First-principles data

crystal & symmetry & theory & enthalpy of formation [eV per atom] \\
\hline
tetragonal Cs$_2$VF$_5$ & P4/mmm & r2SCAN & -3.23 \\
monoclinic Dy$_2$GaSn & P2$_1$/m & r²SCAN+rVV10 & -0.84 \\